DFT (r2SCAN) run on cubic Mo3Fe2GaN in Fd-3m finished: volume = 12.5 Å³/atom
DFT (r2SCAN) run on rhombohedral Mg4Zr12C3N13 in R-3m finished: volume = 11.9 Å³/atom
r²SCAN+rVV10 run on monoclinic K4CuIn5Se10 in Cc finished: volume = 28.1 Å³/atom
DFT (r2SCAN) run on triclinic CdZn3Mn4S8 in P1 finished: volume = 21.2 Å³/atom